Relaxed structures from a DFT study of Au on Pt's site at the 1/2⟨110⟩ edge dislocation in Pt (Fm-3m)

They can include metastable forms and reference structures, such as a clean host or a free molecule. Learned potentials proposed many of the starting structures, and made any amorphous part.

The defect in the dipole's cell (AuPt743), relaxed in PBEsol with the first 504 atoms held:
744
Lattice="43.3988 0 0 0.072 27.0599 2.4003 0 0 9.6012" pbc="T T T"
Pt 17.412 1.173 0.75
Pt 43.316 1.232 0.742
Pt 14.518 1.335 0.722
Pt 2.809 1.381 0.715
Pt 5.726 1.518 0.681
Pt 11.602 1.488 0.688
Pt 8.665 1.58 0.66
Pt 23.445 7.534 0.747
Pt 37.28 7.6 0.739
Pt 20.682 7.667 0.737
Pt 40.041 7.738 0.734
Pt 17.937 7.819 0.743
Pt 42.781 7.883 0.747
Pt 40.439 1.08 0.767
Pt 26.212 7.436 0.76
Pt 28.977 7.391 0.767
Pt 31.743 7.41 0.764
Pt 34.511 7.485 0.752
Pt 2.082 8.025 0.79
Pt 15.229 7.973 0.779
Pt 12.57 8.113 0.848
Pt 4.732 8.146 0.865
Pt 9.952 8.165 0.94
Pt 7.347 8.165 0.953
Pt 4.16 3.632 1.438
Pt 13.181 3.594 1.448
Pt 7.147 3.736 1.368
Pt 10.206 3.72 1.379
Pt 38.896 3.206 1.547
Pt 18.976 3.287 1.53
Pt 16.093 3.446 1.497
Pt 41.762 3.354 1.523
Pt 1.244 3.5 1.489
Pt 21.845 3.13 1.555
Pt 36.039 3.062 1.568
Pt 27.621 9.682 1.561
Pt 30.361 9.668 1.561
Pt 33.1 9.714 1.558
Pt 24.885 9.754 1.558
Pt 35.837 9.81 1.553
Pt 22.155 9.873 1.556
Pt 38.565 9.943 1.554
Pt 19.439 10.027 1.564
Pt 41.279 10.098 1.567
Pt 16.738 10.197 1.588
Pt 0.58 10.257 1.594
Pt 3.273 10.402 1.622
Pt 14.047 10.358 1.616
Pt 5.969 10.489 1.647
Pt 11.354 10.469 1.641
Pt 41.15 17.002 1.604
Pt 0.471 17.15 1.611
Pt 16.879 17.1 1.604
Pt 14.154 17.236 1.605
Pt 3.203 17.269 1.608
Pt 5.941 17.346 1.603
Pt 11.42 17.329 1.602
Pt 8.681 17.368 1.6
Pt 8.66 10.507 1.666
Pt 8.688 5.866 1.974
Pt 5.533 5.843 2.118
Pt 2.531 5.758 2.249
Pt 11.842 5.82 2.151
Pt 20.533 5.422 2.327
Pt 37.377 5.354 2.34
Pt 40.203 5.492 2.32
Pt 17.694 5.571 2.301
Pt 43.044 5.632 2.295
Pt 14.817 5.712 2.26
Pt 4.418 26.31 2.348
Pt 31.757 5.147 2.376
Pt 26.166 5.177 2.37
Pt 34.561 5.232 2.36
Pt 23.356 5.284 2.35
Pt 20.851 12.245 2.371
Pt 37.163 12.164 2.366
Pt 39.872 12.318 2.374
Pt 18.147 12.415 2.383
Pt 42.578 12.48 2.388
Pt 1.885 12.632 2.4
Pt 15.444 12.582 2.395
Pt 4.597 12.744 2.408
Pt 12.735 12.714 2.404
Pt 7.311 12.796 2.412
Pt 10.022 12.786 2.411
Pt 15.608 19.448 2.42
Pt 42.407 19.356 2.429
Pt 1.774 19.486 2.419
Pt 4.543 19.587 2.405
Pt 7.31 19.64 2.396
Pt 10.076 19.632 2.397
Pt 12.842 19.562 2.407
Pt 39.183 25.865 2.411
Pt 18.806 25.957 2.397
Pt 42.058 26.018 2.387
Pt 15.921 26.121 2.374
Pt 1.537 26.17 2.368
Pt 13.036 26.275 2.353
Pt 1.36 1.307 3.129
Pt 15.967 1.255 3.136
Pt 13.063 1.415 3.107
Pt 4.264 1.453 3.1
Pt 10.136 1.548 3.07
Pt 7.193 1.566 3.065
Pt 35.895 7.538 3.145
Pt 22.062 7.597 3.141
Pt 19.306 7.742 3.137
Pt 38.662 7.667 3.135
Pt 41.415 7.81 3.138
Pt 39.002 1.004 3.178
Pt 18.854 1.091 3.163
Pt 41.877 1.156 3.155
Pt 27.594 7.406 3.165
Pt 30.36 7.392 3.167
Pt 33.126 7.441 3.159
Pt 24.828 7.48 3.154
Pt 16.577 7.897 3.157
Pt 0.738 7.955 3.165
Pt 13.893 8.047 3.209
Pt 3.413 8.092 3.224
Pt 38.496 14.54 3.175
Pt 19.528 14.634 3.18
Pt 41.202 14.703 3.189
Pt 16.824 14.803 3.191
Pt 0.512 14.858 3.198
Pt 14.113 14.948 3.196
Pt 3.228 14.984 3.2
Pt 11.395 15.045 3.199
Pt 5.949 15.063 3.201
Pt 8.673 15.086 3.201
Pt 40.861 21.53 3.245
Pt 17.132 21.625 3.233
Pt 0.288 21.669 3.225
Pt 3.105 21.793 3.205
Pt 14.31 21.76 3.21
Pt 5.91 21.883 3.187
Pt 8.705 21.911 3.182
Pt 11.502 21.864 3.191
Pt 6.042 8.174 3.312
Pt 11.258 8.158 3.294
Pt 8.649 8.152 3.365
Pt 5.642 3.694 3.805
Pt 8.679 3.743 3.753
Pt 11.704 3.664 3.817
Pt 20.412 3.208 3.944
Pt 40.328 3.28 3.936
Pt 17.537 3.367 3.915
Pt 43.2 3.428 3.908
Pt 14.642 3.522 3.876
Pt 2.696 3.568 3.866
Pt 37.467 3.132 3.958
Pt 26.252 9.711 3.96
Pt 28.991 9.667 3.962
Pt 31.731 9.684 3.96
Pt 23.519 9.808 3.956
Pt 34.469 9.757 3.956
Pt 20.795 9.947 3.958
Pt 37.202 9.873 3.952
Pt 39.924 10.019 3.959
Pt 18.087 10.111 3.975
Pt 42.631 10.178 3.98
Pt 1.927 10.334 4.009
Pt 15.392 10.281 4.002
Pt 12.701 10.422 4.028
Pt 4.62 10.455 4.034
Pt 39.795 16.923 3.995
Pt 18.236 17.021 3.999
Pt 42.508 17.078 4.01
Pt 1.836 17.214 4.011
Pt 15.518 17.173 4.006
Pt 4.572 17.314 4.006
Pt 12.788 17.289 4.004
Pt 7.311 17.365 4.002
Pt 10.051 17.356 4.001
Pt 42.165 23.816 4.018
Pt 15.818 23.917 4.005
Pt 1.624 23.961 3.997
Pt 4.471 24.086 3.977
Pt 12.964 24.055 3.982
Pt 7.304 24.162 3.959
Pt 10.127 24.151 3.961
Pt 7.317 10.505 4.061
Pt 10.005 10.495 4.056
Pt 7.119 5.864 4.41
Pt 10.266 5.852 4.442
Pt 4.008 5.808 4.603
Pt 13.348 5.773 4.622
Pt 21.946 5.351 4.739
Pt 38.789 5.422 4.731
Pt 19.116 5.496 4.715
Pt 16.263 5.643 4.684
Pt 41.62 5.563 4.709
Pt 1.079 5.698 4.677
Pt 11.596 26.341 4.74
Pt 5.856 26.368 4.736
Pt 8.725 26.417 4.723
Pt 27.565 5.142 4.778
Pt 30.359 5.126 4.781
Pt 24.762 5.225 4.761
Pt 33.158 5.183 4.77
Pt 35.968 5.289 4.751
Pt 35.806 12.097 4.764
Pt 22.205 12.166 4.768
Pt 38.518 12.239 4.769
Pt 19.498 12.329 4.777
Pt 41.225 12.399 4.781
Pt 16.796 12.501 4.79
Pt 0.532 12.559 4.795
Pt 3.24 12.694 4.805
Pt 14.09 12.654 4.8
Pt 5.954 12.777 4.811
Pt 8.666 12.799 4.812
Pt 11.379 12.758 4.808
Pt 41.029 19.284 4.829
Pt 0.39 19.424 4.825
Pt 16.989 19.379 4.824
Pt 3.159 19.541 4.813
Pt 14.225 19.51 4.814
Pt 5.927 19.62 4.8
Pt 8.693 19.644 4.795
Pt 11.458 19.604 4.801
Pt 40.621 25.941 4.799
Pt 17.364 26.039 4.785
Pt 0.098 26.094 4.778
Pt 2.978 26.243 4.759
Pt 14.478 26.2 4.764
Pt 43.316 1.232 5.543
Pt 14.518 1.335 5.522
Pt 2.809 1.381 5.516
Pt 5.725 1.518 5.482
Pt 11.602 1.488 5.488
Pt 8.665 1.58 5.461
Pt 23.445 7.534 5.547
Pt 37.28 7.6 5.54
Pt 20.682 7.667 5.538
Pt 40.041 7.738 5.535
Pt 17.937 7.819 5.544
Pt 42.781 7.883 5.548
Pt 40.439 1.08 5.568
Pt 17.412 1.173 5.55
Pt 26.212 7.436 5.561
Pt 28.977 7.391 5.568
Pt 31.743 7.41 5.564
Pt 34.511 7.485 5.552
Pt 2.082 8.025 5.591
Pt 15.229 7.973 5.579
Pt 12.57 8.113 5.649
Pt 39.849 14.621 5.582
Pt 18.177 14.72 5.586
Pt 42.556 14.782 5.594
Pt 1.869 14.926 5.6
Pt 15.47 14.881 5.594
Pt 4.588 15.03 5.601
Pt 12.755 15.003 5.598
Pt 7.311 15.082 5.602
Pt 10.034 15.073 5.6
Pt 42.275 21.6 5.635
Pt 1.698 21.734 5.615
Pt 15.719 21.695 5.622
Pt 4.509 21.844 5.595
Pt 12.904 21.818 5.6
Pt 7.308 21.906 5.583
Pt 10.102 21.896 5.585
Pt 4.732 8.146 5.665
Pt 9.952 8.165 5.741
Pt 7.347 8.165 5.753
Pt 4.16 3.632 6.238
Pt 13.181 3.594 6.249
Pt 7.147 3.735 6.168
Pt 10.206 3.72 6.18
Pt 38.896 3.205 6.348
Pt 18.976 3.287 6.331
Pt 16.093 3.446 6.298
Pt 41.762 3.354 6.324
Pt 1.244 3.5 6.29
Pt 21.845 3.13 6.356
Pt 36.039 3.062 6.368
Pt 27.621 9.682 6.362
Pt 30.361 9.668 6.362
Pt 33.1 9.714 6.358
Pt 24.885 9.754 6.358
Pt 35.837 9.81 6.354
Pt 22.155 9.873 6.356
Pt 38.565 9.943 6.354
Pt 19.439 10.027 6.365
Pt 41.279 10.098 6.368
Pt 16.738 10.197 6.388
Pt 0.58 10.257 6.395
Pt 3.273 10.402 6.422
Pt 14.048 10.358 6.416
Pt 5.969 10.489 6.448
Pt 11.354 10.469 6.441
Pt 41.15 17.002 6.404
Pt 0.471 17.15 6.412
Pt 16.879 17.1 6.404
Pt 14.154 17.236 6.406
Pt 3.203 17.269 6.409
Pt 5.941 17.346 6.404
Pt 11.42 17.329 6.403
Pt 8.681 17.368 6.401
Pt 40.733 23.742 6.43
Pt 17.25 23.84 6.417
Pt 0.196 23.89 6.408
Pt 3.049 24.027 6.387
Pt 14.389 23.989 6.393
Pt 5.89 24.133 6.367
Pt 11.543 24.111 6.371
Pt 8.715 24.169 6.358
Pt 8.66 10.507 6.466
Pt 8.688 5.866 6.775
Pt 5.533 5.843 6.918
Pt 2.531 5.758 7.05
Pt 11.842 5.82 6.951
Pt 20.533 5.422 7.128
Pt 37.377 5.354 7.141
Pt 40.203 5.492 7.121
Pt 17.694 5.571 7.102
Pt 43.044 5.632 7.095
Pt 14.817 5.712 7.061
Pt 4.418 26.31 7.148
Pt 7.292 26.408 7.126
Pt 10.159 26.393 7.129
Pt 31.757 5.147 7.177
Pt 26.166 5.177 7.171
Pt 34.561 5.232 7.161
Pt 23.356 5.284 7.151
Pt 20.851 12.245 7.172
Pt 37.163 12.164 7.166
Pt 39.872 12.318 7.175
Pt 18.147 12.415 7.183
Pt 42.578 12.48 7.188
Pt 1.885 12.632 7.2
Pt 15.444 12.582 7.196
Pt 4.597 12.744 7.208
Pt 12.735 12.714 7.205
Pt 7.311 12.796 7.213
Pt 10.022 12.786 7.211
Pt 15.608 19.448 7.22
Pt 42.407 19.356 7.229
Pt 1.774 19.486 7.22
Pt 4.543 19.587 7.206
Pt 7.31 19.64 7.197
Pt 10.076 19.632 7.197
Pt 12.842 19.562 7.208
Pt 39.183 25.865 7.211
Pt 18.806 25.957 7.197
Pt 42.058 26.018 7.188
Pt 15.921 26.121 7.175
Pt 1.537 26.17 7.169
Pt 13.036 26.275 7.153
Pt 1.36 1.307 7.93
Pt 15.967 1.255 7.937
Pt 13.063 1.415 7.907
Pt 4.264 1.453 7.901
Pt 10.136 1.548 7.87
Pt 7.193 1.566 7.866
Pt 35.895 7.538 7.946
Pt 22.062 7.597 7.942
Pt 19.306 7.742 7.938
Pt 38.662 7.667 7.936
Pt 41.415 7.81 7.938
Pt 39.002 1.004 7.978
Pt 18.854 1.091 7.963
Pt 41.877 1.156 7.956
Pt 27.594 7.406 7.965
Pt 30.36 7.392 7.967
Pt 33.126 7.441 7.959
Pt 24.828 7.48 7.954
Pt 16.577 7.897 7.957
Pt 0.738 7.955 7.966
Pt 13.893 8.047 8.01
Pt 3.413 8.092 8.025
Pt 38.496 14.54 7.975
Pt 19.528 14.634 7.98
Pt 41.202 14.703 7.989
Pt 16.824 14.803 7.991
Pt 0.512 14.858 7.998
Pt 14.113 14.948 7.997
Pt 3.228 14.984 8.001
Pt 11.395 15.045 7.999
Pt 5.949 15.063 8.002
Pt 8.673 15.086 8.002
Pt 40.861 21.53 8.046
Pt 17.132 21.625 8.033
Pt 0.288 21.669 8.025
Pt 3.105 21.793 8.005
Pt 14.31 21.76 8.011
Pt 5.91 21.883 7.988
Pt 8.705 21.911 7.982
Pt 11.502 21.864 7.991
Pt 6.042 8.174 8.112
Pt 11.258 8.158 8.095
Pt 8.649 8.152 8.166
Pt 5.642 3.694 8.605
Pt 8.679 3.743 8.554
Pt 11.704 3.664 8.617
Pt 20.412 3.208 8.744
Pt 40.328 3.28 8.737
Pt 17.537 3.367 8.716
Pt 43.2 3.428 8.709
Pt 14.642 3.523 8.676
Pt 2.696 3.568 8.667
Pt 37.467 3.132 8.758
Pt 26.252 9.711 8.76
Pt 28.991 9.667 8.763
Pt 31.731 9.684 8.761
Pt 23.519 9.808 8.757
Pt 34.469 9.757 8.756
Pt 20.795 9.947 8.759
Pt 37.202 9.873 8.753
Pt 39.924 10.019 8.759
Pt 18.087 10.111 8.775
Pt 42.631 10.178 8.78
Pt 1.927 10.334 8.809
Pt 15.392 10.281 8.803
Pt 12.701 10.422 8.828
Pt 4.62 10.455 8.834
Pt 39.795 16.923 8.795
Pt 18.236 17.021 8.799
Pt 42.508 17.078 8.81
Pt 1.836 17.214 8.811
Pt 15.518 17.173 8.807
Pt 4.572 17.314 8.806
Pt 12.788 17.289 8.805
Pt 7.311 17.365 8.802
Pt 10.051 17.356 8.802
Pt 42.165 23.816 8.819
Pt 15.818 23.917 8.805
Pt 1.624 23.961 8.798
Pt 4.471 24.086 8.777
Pt 12.964 24.055 8.782
Pt 7.304 24.162 8.76
Pt 10.127 24.151 8.762
Pt 7.317 10.505 8.862
Pt 10.005 10.495 8.857
Pt 7.119 5.864 9.211
Pt 10.266 5.852 9.242
Pt 4.008 5.808 9.403
Pt 13.348 5.773 9.423
Pt 21.946 5.351 9.539
Pt 38.789 5.422 9.531
Pt 19.116 5.496 9.516
Pt 16.263 5.643 9.485
Pt 41.62 5.563 9.51
Pt 1.079 5.698 9.477
Pt 11.596 26.341 9.541
Pt 5.856 26.368 9.536
Pt 8.725 26.417 9.523
Pt 27.565 5.142 9.578
Pt 30.359 5.126 9.581
Pt 24.762 5.225 9.562
Pt 33.158 5.183 9.57
Pt 35.968 5.289 9.551
Pt 35.806 12.097 9.564
Pt 22.205 12.166 9.569
Pt 38.518 12.239 9.57
Pt 19.498 12.329 9.577
Pt 41.225 12.399 9.581
Pt 16.796 12.501 9.59
Pt 0.532 12.559 9.595
Pt 3.24 12.694 9.605
Pt 14.09 12.654 9.601
Pt 5.954 12.777 9.611
Pt 8.666 12.799 9.613
Pt 11.379 12.758 9.609
Pt 41.029 19.284 9.63
Pt 0.39 19.424 9.626
Pt 16.989 19.379 9.625
Pt 3.159 19.541 9.613
Pt 14.225 19.51 9.614
Pt 5.927 19.62 9.6
Pt 8.693 19.644 9.596
Pt 11.458 19.604 9.602
Pt 40.621 25.941 9.599
Pt 17.364 26.039 9.586
Pt 0.098 26.094 9.578
Pt 2.978 26.243 9.559
Pt 14.478 26.2 9.565
Pt 39.849 14.621 10.383
Pt 18.177 14.72 10.386
Pt 42.556 14.782 10.395
Pt 1.869 14.926 10.4
Pt 15.47 14.881 10.395
Pt 4.588 15.03 10.401
Pt 12.755 15.003 10.398
Pt 7.311 15.082 10.402
Pt 10.034 15.073 10.401
Pt 42.275 21.6 10.436
Pt 1.698 21.734 10.415
Pt 15.719 21.695 10.422
Pt 4.509 21.844 10.396
Pt 12.904 21.818 10.4
Pt 7.308 21.906 10.383
Pt 10.102 21.896 10.385
Pt 40.733 23.742 11.23
Pt 17.25 23.84 11.217
Pt 0.196 23.89 11.208
Pt 3.049 24.027 11.188
Pt 14.389 23.989 11.194
Pt 5.89 24.133 11.167
Pt 11.543 24.111 11.171
Pt 8.715 24.169 11.158
Pt 7.292 26.408 11.927
Pt 10.159 26.393 11.93
Pt 28.937 0.615 0.83
Pt 26.07 0.702 0.81
Pt 31.8 0.659 0.82
Pt 23.184 0.849 0.793
Pt 34.682 0.783 0.804
Pt 37.564 0.929 0.787
Pt 20.296 1.01 0.774
Pt 27.667 16.525 1.519
Pt 30.364 16.506 1.511
Pt 24.974 16.624 1.542
Pt 33.057 16.572 1.533
Pt 27.539 2.888 1.595
Pt 30.36 2.869 1.6
Pt 33.19 2.941 1.585
Pt 24.702 2.989 1.575
Pt 35.749 16.69 1.556
Pt 22.284 16.77 1.565
Pt 38.443 16.843 1.583
Pt 19.589 16.937 1.59
Pt 29.034 18.833 2.203
Pt 26.434 18.885 2.292
Pt 31.63 18.857 2.263
Pt 34.262 18.934 2.343
Pt 28.962 5.124 2.381
Pt 29.001 11.945 2.363
Pt 26.277 11.993 2.365
Pt 31.726 11.964 2.363
Pt 34.447 12.041 2.363
Pt 23.56 12.098 2.366
Pt 23.789 19.003 2.366
Pt 36.937 19.066 2.399
Pt 21.097 19.15 2.41
Pt 39.657 19.21 2.425
Pt 18.364 19.304 2.425
Pt 24.599 25.636 2.447
Pt 36.302 25.719 2.437
Pt 21.692 25.797 2.423
Pt 27.53 25.485 2.476
Pt 30.455 25.454 2.487
Pt 33.391 25.575 2.462
Pt 27.505 0.645 3.221
Pt 30.368 0.621 3.228
Pt 33.245 0.718 3.214
Pt 24.624 0.773 3.203
Pt 21.737 0.93 3.185
Pt 36.126 0.855 3.197
Pt 27.651 14.243 3.158
Pt 30.365 14.227 3.156
Pt 24.937 14.329 3.161
Pt 33.08 14.282 3.157
Pt 35.79 14.392 3.164
Pt 22.23 14.466 3.169
Pt 22.827 21.335 3.293
Pt 35.14 21.269 3.317
Pt 38.023 21.39 3.271
Pt 19.964 21.476 3.257
Pt 25.779 21.224 3.381
Pt 32.139 21.188 3.444
Au 28.957 21.155 3.553
Pt 29.016 16.513 3.911
Pt 31.708 16.534 3.921
Pt 26.32 16.565 3.93
Pt 34.403 16.623 3.944
Pt 26.123 2.931 3.986
Pt 28.95 2.865 4.002
Pt 31.773 2.896 3.994
Pt 34.612 2.997 3.976
Pt 23.276 3.056 3.965
Pt 23.629 16.691 3.953
Pt 37.095 16.764 3.97
Pt 20.938 16.852 3.979
Pt 39.3 23.668 4.044
Pt 18.683 23.762 4.03
Pt 33.503 23.398 4.126
Pt 24.47 23.456 4.103
Pt 36.42 23.525 4.077
Pt 21.562 23.604 4.06
Pt 27.429 23.327 4.17
Pt 30.523 23.302 4.196
Pt 30.335 18.851 4.63
Pt 27.728 18.844 4.652
Pt 25.112 18.934 4.729
Pt 32.945 18.882 4.703
Pt 30.363 11.947 4.763
Pt 24.918 12.039 4.766
Pt 27.638 11.962 4.764
Pt 33.087 11.997 4.763
Pt 35.594 18.998 4.774
Pt 22.447 19.074 4.791
Pt 38.292 19.137 4.816
Pt 19.734 19.227 4.821
Pt 34.856 25.646 4.849
Pt 23.137 25.716 4.835
Pt 37.745 25.791 4.824
Pt 20.247 25.876 4.81
Pt 28.992 25.446 4.889
Pt 31.945 25.52 4.881
Pt 26.045 25.568 4.865
Pt 28.937 0.615 5.626
Pt 26.068 0.701 5.612
Pt 31.802 0.657 5.621
Pt 23.181 0.85 5.596
Pt 34.684 0.783 5.607
Pt 37.565 0.929 5.589
Pt 20.295 1.01 5.576
Pt 29.008 14.227 5.556
Pt 31.722 14.248 5.557
Pt 26.293 14.278 5.559
Pt 34.435 14.33 5.561
Pt 23.583 14.391 5.565
Pt 20.879 14.548 5.575
Pt 37.144 14.463 5.57
Pt 18.546 21.551 5.645
Pt 24.287 21.274 5.722
Pt 36.59 21.325 5.689
Pt 21.39 21.403 5.672
Pt 39.444 21.459 5.658
Pt 33.667 21.222 5.759
Pt 27.32 21.175 5.907
Pt 30.574 21.157 5.978
Pt 27.67 16.529 6.323
Pt 30.359 16.516 6.314
Pt 24.974 16.62 6.341
Pt 33.056 16.57 6.333
Pt 27.538 2.887 6.396
Pt 30.36 2.868 6.4
Pt 33.19 2.94 6.386
Pt 24.702 2.989 6.376
Pt 35.749 16.689 6.357
Pt 22.284 16.769 6.366
Pt 38.443 16.843 6.384
Pt 19.589 16.937 6.391
Pt 20.122 23.682 6.444
Pt 25.938 23.384 6.531
Pt 23.01 23.529 6.48
Pt 34.97 23.46 6.501
Pt 37.861 23.595 6.459
Pt 28.967 23.267 6.577
Pt 32.028 23.335 6.557
Pt 29.033 18.875 7.01
Pt 31.636 18.848 7.063
Pt 26.424 18.873 7.091
Pt 34.263 18.934 7.142
Pt 28.962 5.124 7.181
Pt 29.001 11.946 7.164
Pt 26.277 11.994 7.165
Pt 31.726 11.964 7.163
Pt 34.447 12.04 7.163
Pt 23.56 12.096 7.167
Pt 23.786 19.001 7.165
Pt 36.937 19.066 7.199
Pt 21.096 19.15 7.21
Pt 39.656 19.211 7.227
Pt 18.364 19.304 7.226
Pt 36.303 25.719 7.238
Pt 21.691 25.797 7.224
Pt 27.521 25.486 7.271
Pt 30.464 25.454 7.28
Pt 24.59 25.636 7.252
Pt 33.4 25.575 7.266
Pt 27.506 0.644 8.022
Pt 30.366 0.619 8.029
Pt 33.238 0.715 8.013
Pt 24.629 0.771 8.002
Pt 21.739 0.93 7.987
Pt 36.124 0.855 7.998
Pt 27.65 14.245 7.958
Pt 30.365 14.229 7.957
Pt 24.937 14.328 7.962
Pt 33.08 14.282 7.958
Pt 35.79 14.391 7.965
Pt 22.231 14.466 7.97
Pt 22.824 21.336 8.095
Pt 35.143 21.269 8.118
Pt 38.02 21.39 8.073
Pt 19.966 21.476 8.059
Pt 25.749 21.217 8.181
Pt 32.182 21.182 8.242
Pt 28.956 21.164 8.372
Pt 29.015 16.517 8.711
Pt 31.709 16.534 8.723
Pt 26.32 16.567 8.733
Pt 34.404 16.623 8.744
Pt 26.123 2.931 8.786
Pt 28.95 2.865 8.801
Pt 31.772 2.895 8.794
Pt 34.613 2.998 8.777
Pt 23.276 3.057 8.766
Pt 23.628 16.69 8.753
Pt 37.095 16.764 8.77
Pt 20.938 16.852 8.78
Pt 39.298 23.668 8.844
Pt 18.684 23.762 8.831
Pt 27.438 23.312 8.949
Pt 33.509 23.402 8.934
Pt 24.466 23.459 8.908
Pt 36.419 23.527 8.881
Pt 21.563 23.606 8.863
Pt 30.514 23.284 8.971
Pt 27.734 18.855 9.44
Pt 30.331 18.852 9.421
Pt 25.113 18.931 9.535
Pt 32.944 18.878 9.508
Pt 30.363 11.946 9.563
Pt 24.918 12.039 9.566
Pt 27.638 11.962 9.564
Pt 33.087 11.997 9.564
Pt 35.593 18.998 9.575
Pt 22.448 19.075 9.593
Pt 38.291 19.138 9.617
Pt 19.735 19.228 9.622
Pt 23.141 25.717 9.639
Pt 37.745 25.792 9.626
Pt 20.247 25.877 9.611
Pt 28.992 25.454 9.672
Pt 31.927 25.505 9.676
Pt 26.061 25.555 9.661
Pt 34.853 25.648 9.654
Pt 29.007 14.224 10.356
Pt 31.724 14.246 10.357
Pt 26.292 14.278 10.36
Pt 34.436 14.33 10.361
Pt 23.583 14.392 10.366
Pt 20.879 14.548 10.375
Pt 37.144 14.463 10.37
Pt 18.546 21.551 10.445
Pt 24.289 21.275 10.531
Pt 36.587 21.327 10.492
Pt 21.393 21.405 10.475
Pt 39.444 21.459 10.458
Pt 27.31 21.181 10.642
Pt 33.663 21.223 10.572
Pt 30.585 21.16 10.702
Pt 20.121 23.683 11.245
Pt 25.952 23.384 11.334
Pt 23.013 23.53 11.284
Pt 34.967 23.462 11.305
Pt 37.862 23.595 11.26
Pt 28.969 23.277 11.358
Pt 32.011 23.335 11.361
